Computed values

Formula & Space group & Functional & Result \\
\hline
OZr₆ & P3̄1m, No. 162 & DFT-r2SCAN & optical reflectivity R at 450 nm 57 %; optical reflectivity R at 550 nm 58 %; optical reflectivity R at 633 nm 60 %; optical reflectivity R at 650 nm 60 % \\
Pt12Si5 & P4/n & DFT-r2SCAN & C11 313 GPa; C12 194 GPa; C13 158 GPa; C33 329 GPa; C44 27.7 GPa; C66 49.4 GPa \\